When Th₂Sn₂N₂S₃ [R3̄m] is calculated with HSE06, the E_f is -1.33 eV per atom.
We ran r2SCAN on RePdAl₂ [Fm3̄m] and found that its E_f is -0.47 eV per atom.
When BaIn₄Pb₄ [I4/mmm] is calculated with r2SCAN, the flat-surface solar absorptance is 25 %, the plasmonic quality factor −ε1/ε2 at 633 nm is 0.69, the optical reflectance for 633 nm light is 73 %, the luminous transmittance in daylight (10 nm film) is 17 % and the reflectance difference between polarizations at 633 nm is 3 points.
We ran r2SCAN+rVV10 on Cu4TeS3 [P-3m1] and found that its calculated bandgap energy is 0.00 eV.
We ran r2SCAN+rVV10 on LiSiON [Pca2₁] and found that its mass per unit volume is 2.79 g/cc, its energy relative to the most stable decomposition products is -14 meV per atom and its cohesive energy is 5.60 eV per atom.
When Ta₃O₇F [Cmm2] is calculated with HSE06+D3, the high-frequency dielectric constant is 4.60, the lowest optical phonon frequency ω_opt(Γ) is 49 cm-1, the highest phonon frequency at Γ with the non-analytical term correction is 1006 cm-1, the max. principal BEC of Ta is 9.50 e and the highest principal index of refraction is 2.36.
We ran HSE06 on beryllium imide [P4/nmm] and found that its calculated bandgap energy is 4.66 eV.
When ThBeSi [P6₃/mmc] is calculated with anisotropic Eliashberg theory in PBEsol, the critical temperature within the anisotropic Migdal–Eliashberg formalism is 0.0 K.
When K₄Ba₂Bi₂O [I4/mmm] is calculated with r2SCAN+rVV10, the static relative permittivity is 44.7.
When Li2SrSiO4 [P3121] is calculated with BEEF-vdW, the net magnetic moment μ is 0.00 μB per atom.
We ran r2SCAN, from the optical spectrum on PdGe₂ [Pa3̄] and found that its plasma frequency of the conduction electrons is 5.20 eV.
We ran r2SCAN on PdIn3 [P4/mmm] and found that its photon-energy span of the hyperbolic band is 0.00 eV, its C* (CIE L*C*h) is 3, its L* value is 92, its a* (redness/greenness) is 1, its b* is 3 and its lowest principal plasma energy is 7.28 eV.
We ran Boltzmann equation in PET-MAD, on a structure that the potential relaxed and DFT didn't on SrAg₂GeSe₄ [I222] (temperature: 300) and found that its coherence (tunnelling) conductivity normalised to total κL at 300 K (BTE, MLIP force constants) is 24 %, its four-phonon scattering fraction for heat-carrying phonons at 300 K (BTE, MLIP) is 17 % and its mean free path above which phonons carry half of the heat at 300 K (Boltzmann transport, machine-learned potential) is 10.7 nm.
When CaScIr₅P₂ [P4/mmm] (wavelength: 450, thickness: 10) is calculated with PBEsol, from the optical spectrum, the plasma frequency of the conduction electrons is 4.04 eV.
When NaAl₂Si₂ [P3̄m1] is calculated with PBEsol, the logarithmically averaged phonon energy ħω_log is 15.6 meV, the London penetration depth λL in the clean limit is 61 nm, the intrinsic coherence length ξ0 is 877 nm and the electron–phonon coupling constant times mean square phonon energy is 243 meV².
We ran PBEsol, harmonic on WNiIr2 [Cmcm] (element: Ni) and found that its single-axis r.m.s. vibration amplitude of nickel at 298 K calculated with the PBEsol functional is 0.062 Å.